DFT results

Crystal & Symmetry & System & Theory & Remark & Density of states within about 0.2 eV of the Fermi energy [states/eV per atom] \\
\hline
LiNiOS & R3m & (11-20) surface, 9.1 Å film & PBE+U & - & 0.337 \\
RuCoAl$_2$ & P2$_1$, No. 4 & - & DFT (LDA) & - & 0.760 \\
WGeSi & P4/mmm, No. 123 & (1 1 0) facet, 9.2 Å thick film & DFT-PBEsol & doubtful & 0.518 \\
NiAs-type PtSn & P6$_3$/mmc, No. 194 & (10$\bar{1}$0) facet, 3.6 Å thick film & optB88-vdW & - & 0.504 \\
GeSe2 & P-3m1 & sheet, 2 layers & RPBE+D3 & - & 0.210 \\
ZnAuGe$_2$ & Pmn2$_1$, No. 31 & (0 1 0) facet, 13.0 Å thick film & DFT (LDA) & - & 0.333 \\
Ti$_2$SiGe$_3$ & P2/c, No. 13 & (0 0 1) facet, 8.7 Å thick film & DFT-PBEsol & - & 0.745 \\
Nb$_2$W$_3$Mo$_2$ & C2/m, No. 12 & (1 0 0) facet, 14.8 Å thick film & DFT (LDA) & - & 0.715 \\